First-principles data

Compound & Space group & Case & Method & Density of states within about 0.4 eV of the Fermi level [states/eV per atom] \\
\hline
HfCo6As4 & No. 187 & - & MVS & 0.718 \\
ZrWSi & No. 62 & - & DFT (LDA) & 0.427 \\
YRh2Pt & No. 12 & Ag dopant on a Pt site (site 1 of 2), 1 in 9 & DFT-HSE06 & 0.457 \\
Ta8Al & No. 139 & neutral vacant Ta site (next to 1 Al and 13 Ta), 27-atom cell & r²SCAN+SOC & 0.938 \\